Simulation summary

Sc3As2Te (space group P63/mmc); DFT (r2SCAN); 400–700 nm absorption cross section per volume of a sphere in water in the small-particle limit: 11 μm²/μm³; 700–1350 nm absorption cross section per volume of a sphere in water in the small-particle limit: 7.8 μm²/μm³
CuZnSeS (space group R3m); DFT (r2SCAN); 400–700 nm absorption cross section per volume of a sphere in water in the small-particle limit: 8.6 μm²/μm³; 700–1350 nm absorption cross section per volume of a sphere in water in the small-particle limit: 38 μm²/μm³
LaRuIn4 (space group Cmcm); DFT (r2SCAN); 400–700 nm absorption cross section per volume of a sphere in water in the small-particle limit: 16 μm²/μm³; 700–1350 nm absorption cross section per volume of a sphere in water in the small-particle limit: 5.1 μm²/μm³
Ba2BiS3 (space group Immm); r²SCAN+rVV10; 400–700 nm absorption cross section per volume of a sphere in water in the small-particle limit: 8.2 μm²/μm³; 700–1350 nm absorption cross section per volume of a sphere in water in the small-particle limit: 11 μm²/μm³
Ba2Ga2Al (space group C2/m); DFT (r2SCAN); 400–700 nm absorption cross section per volume of a sphere in water in the small-particle limit: 14 μm²/μm³; 700–1350 nm absorption cross section per volume of a sphere in water in the small-particle limit: 4.9 μm²/μm³
SmCu2Si2 (space group I4/mmm); DFT (r2SCAN); 400–700 nm absorption cross section per volume of a sphere in water in the small-particle limit: 15 μm²/μm³; 700–1350 nm absorption cross section per volume of a sphere in water in the small-particle limit: 6.6 μm²/μm³
La3Zn4Sn2 (space group C2/m); DFT (r2SCAN); 400–700 nm absorption cross section per volume of a sphere in water in the small-particle limit: 17 μm²/μm³; 700–1350 nm absorption cross section per volume of a sphere in water in the small-particle limit: 5.2 μm²/μm³
Ca2PdSi2 (space group P4/mbm); DFT (r2SCAN); 400–700 nm absorption cross section per volume of a sphere in water in the small-particle limit: 15 μm²/μm³; 700–1350 nm absorption cross section per volume of a sphere in water in the small-particle limit: 3.6 μm²/μm³